formula; system; method; remark; result
a-Al2O3 functionalized with OH at 7.2 groups/nm²; N atom (bonded to H and 2 C) of intact adsorbed imidazole, coverage 0.90 per nm²; r2SCAN+rVV10; "one small patch, and a learned potential made the glass; the surface is metastable, as it has a lower form"; "d_N-H 1.01 angstrom; N-C bond length (min) 1.35 angstrom; maximum N–C bond length 1.38 angstrom; vertical offset Δz from the highest non-H atom of the pre-adsorption surface 1.8 angstrom"
(0001) surface of β-Si3N4 with NH2 and NH coverages of 6.0 and 6.0 nm⁻²; "N atom (in F5H5HfN3W; bonded to 2 H and Hf) of the adsorbed product of the step Hf-N-H* + WF6 → Hf-N-WF5* + HF (earlier: HfCl4 binds at N-H and loses Cl as HCl, then NH3 replaces the grafted group's Cl with NH2, releasing HCl (three times)), coverage 0.67 per nm²"; r2SCAN+rVV10; the product may have lower forms; "d_N-H 1.01 angstrom; d_N-Hf 2.07 angstrom; vertical offset Δz from the highest non-H atom of the pre-adsorption surface 1.7 angstrom"
silicon (100) surface in the 2×1 reconstruction with one fluorine atom bonded to each dimer atom; N atom (bonded to H and 2 C, and to Si of the surface) of intact adsorbed HNMe2, coverage 0.85 per nm²; r2SCAN+rVV10; -; "d_N-H 1.02 angstrom; d_N-C 1.49 angstrom; N–Si(surf) bond length 2.06 angstrom; vertical offset Δz from the highest non-H atom of the pre-adsorption surface -0.4 angstrom"
Ru(0001) slab with H adatoms in threefold fcc sites at full monolayer coverage; "N atom (in C2H7N, which has no bond to the surface; bonded to H and 2 C) of reacted Sn(NMe2)4 (split into C6H18N3Sn (on Ru) and C2H7N (with H from the slab, with no bond to the surface)), coverage 0.99 per nm²"; r2SCAN+rVV10; other products may be lower; "d_N-H 1.02 angstrom; d_N-C 1.46 angstrom; vertical offset Δz from the highest non-H atom of the pre-adsorption surface 3.3 angstrom"
clean C54-TiSi2(001); N atom (bonded to H and 2 C, and to Ti of the surface) of intact adsorbed HNMe2, coverage 0.64 per nm²; r2SCAN+rVV10; "the thin slab distorts; the surface is metastable, as it has a lower form"; "d_N-H 1.02 angstrom; d_N-C 1.48 angstrom; N–Ti(surf) bond length 2.29 angstrom; vertical offset Δz from the highest non-H atom of the pre-adsorption surface 2.4 angstrom"
a-SiO2 functionalized with OH at 4.1 groups/nm²; "N atom (in C8H25MoN4; bonded to H, 2 C and Mo) of reacted Mo(NMe2)4 (turned into C8H25MoN4 (with H from the slab, on O)), coverage 0.69 per nm²"; r2SCAN+rVV10; "one small patch, and a learned potential made the glass; the surface is metastable, as it has a lower form; other products may be lower"; "d_N-H 1.02 angstrom; d_N-C 1.47 angstrom; d_N-Mo 2.37 angstrom; vertical offset Δz from the highest non-H atom of the pre-adsorption surface -0.1 angstrom"
aminated monoclinic HfO2(001) with 3.8 × 10¹⁴ cm⁻² bridging NH2 and 3.8 × 10¹⁴ cm⁻² bridging OH; "surface N atom (bonded to H and 2 Hf, and to Hf of the adsorbate; 0.1 Å below the adsorbate-free surface's top heavy atom) beside the adsorbed product of the step N-H* + HfCl4 → N-HfCl3* + HCl, coverage 0.95 per nm²"; r2SCAN+rVV10; "the surface is metastable, as it has a lower form; the product may have lower forms"; "d_N-H 1.02 angstrom; N-Hf bond length (min) 2.16 angstrom; maximum N–Hf bond length 2.27 angstrom; surface–adsorbate N–Hf bond length 2.06 angstrom"
TiN(111) slab capped by a complete O plane in place of the next N plane, with one O–H bond per three capping O atoms; "N atom (in C6H20N3Sn, which has no bond to the surface; bonded to H, 2 C and Sn; donating an H bond to O; one of 2 alike) of reacted Sn(NMe2)4 (split into C6H20N3Sn (with H2 from the slab, with no bond to the surface) and C2H7N (with H from the slab, with no bond to the surface)), coverage 1.08 per nm²"; r2SCAN+rVV10; "an idealized termination; other products may be lower"; "d_N-H 1.02 angstrom; d_N-C 1.47 angstrom; d_N-Sn 2.47 angstrom; H···O distance of the donated hydrogen bond 2.22 angstrom; vertical offset Δz from the highest non-H atom of the pre-adsorption surface 2.4 angstrom"
pristine rhodium (111) substrate; N atom (bonded to H and 2 Si) of intact adsorbed SiMe3(NHSiMe3), coverage 1.01 per nm²; r2SCAN+rVV10; at best metastable, as a reacted form is lower; "d_N-H 1.02 angstrom; N-Si bond length (min) 1.73 angstrom; maximum N–Si bond length 1.74 angstrom; vertical offset Δz from the highest non-H atom of the pre-adsorption surface 3.5 angstrom"
bare RuAl (110) substrate; N atom (bonded to H, and to Al and 2 Ru of the surface) of intact adsorbed NH, coverage 1.00 per nm²; r2SCAN+rVV10; -; "d_N-H 1.02 angstrom; N–Al(surf) bond length 1.87 angstrom; N–Ru(surf) bond length 2.02 angstrom; vertical offset Δz from the highest non-H atom of the pre-adsorption surface 1.2 angstrom"
clean NiSi(010) (Pnma setting, b the shortest axis); N atom (bonded to 3 H, and to Si of the surface) of intact adsorbed NH3, coverage 0.89 per nm²; r2SCAN+rVV10; "the thin slab distorts; the surface is metastable, as it has a lower form"; "d_N-H 1.02 angstrom; N–Si(surf) bond length 1.95 angstrom; vertical offset Δz from the highest non-H atom of the pre-adsorption surface 1.8 angstrom"
hydroxylated MgO(111), with 13.1 bridging OH per nm²; "N atom (in C6H6N; bonded to H and C, and to 3 Mg of the surface; donating 2 H bonds to O) of the adsorbed product of the step OH* + aniline → NHPh* + H2O, coverage 1.09 per nm²"; r2SCAN+rVV10; the product may have lower forms; "d_N-H 1.02 angstrom; d_N-C 1.38 angstrom; distance from N to the nearest surface Mg atom 2.25 angstrom; d_max(N–Mg_surf) 2.28 angstrom; H-to-acceptor separation in the shortest hydrogen bond donated to oxygen 2.11 angstrom; vertical offset Δz from the highest non-H atom of the pre-adsorption surface 0.4 angstrom"
pristine molybdenum (110) substrate; "N atom (in C6H6N; bonded to H and C, and to 2 Mo of the surface) of the adsorbed product of the step aniline → NHPh* + H* (aniline dissociates at a bond to H), coverage 0.89 per nm²"; r2SCAN+rVV10; the product may have lower forms; "d_N-H 1.02 angstrom; d_N-C 1.41 angstrom; distance from N to the nearest surface Mo atom 2.22 angstrom; d_max(N–Mo_surf) 2.23 angstrom; vertical offset Δz from the highest non-H atom of the pre-adsorption surface 1.8 angstrom"
bare AlN(10-10); "surface N atom (bonded to H and 3 Al; level with the adsorbate-free surface's top heavy atom; one of 2 alike) beside reacted H2O2 (split into O2 (on Al) and 2 × H (on N)), coverage 1.08 per nm²"; r2SCAN+rVV10; other products may be lower; "d_N-H 1.02 angstrom; N-Al bond length (min) 1.86 angstrom; maximum N–Al bond length 1.93 angstrom"
gaseous N,N'-diisopropylformamidine (HiPr-fmd); N atom (bonded to H and 2 C), isolated molecule; r2SCAN+rVV10; -; "d_N-H 1.01 angstrom; N-C bond length (min) 1.36 angstrom; maximum N–C bond length 1.46 angstrom"
Ir(111) surface with a 1/4 ML (2×2) oxygen overlayer in fcc hollow sites; "N atom (in C6H19N3Si; bonded to H, 2 C and Si) of reacted SiH(NMe2)3 (rearranged), coverage 0.98 per nm²"; r2SCAN+rVV10; other products may be lower; "d_N-H 1.08 angstrom; N-C bond length (min) 1.48 angstrom; maximum N–C bond length 1.49 angstrom; d_N-Si 1.87 angstrom; vertical offset Δz from the highest non-H atom of the pre-adsorption surface 1.8 angstrom"